Computed values

Compound & Symmetry & System & Functional & Result \\
\hline
hafnium zirconium oxide HfZrO₄ & Pmmn & (100) surface plane, 7.1 Å thick & PET-OMAD-S (machine-learned potential) & surface energy 1.14 J/m2 \\
TaBi₂SbO₈ & Cm & - & DFT-PBEsol & mean distance from Bi to its 6 nearest neighbours 2.398 Å \\